DFT (r2SCAN) gives orthorhombic CsCaInO3 [Cmcm, #63] a CBM effective mass of 0.41 m_0.

DFT (r2SCAN) predicts that orthorhombic dicesium molybdate has a cesium 5p occupation number per atom of 5.9, a centroid of the occupied Cs 5p PDOS (E_VBM = 0) of -5.84 eV, a molybdenum 4d occupation number per atom of 3.5, a centroid of the occupied Mo 4d PDOS (E_VBM = 0) of -2.80 eV, an oxygen 2p occupation number per atom of 4.9 and a centroid of the occupied O 2p PDOS (E_VBM = 0) of -1.15 eV.

DFT (r2SCAN) predicts that tetragonal BaYMn2S5 [P4/mmm, #123] has an ε2 at 0.5 eV excluding the intraband (Drude) term of 0.00, an ε2 at 0.75 eV excluding the intraband (Drude) term of 0.05, an ε2 at 1 eV excluding the intraband (Drude) term of 0.21, an ε2 at 1.25 eV excluding the intraband (Drude) term of 0.39, an ε2 at 1.5 eV excluding the intraband (Drude) term of 0.50 and an ε2 at 2 eV excluding the intraband (Drude) term of 1.4.

DFT (r2SCAN) gives triclinic Ti6Ni5Pt [P-1, #2] a largest sphere-integrated spin magnetisation of 0.69 μB.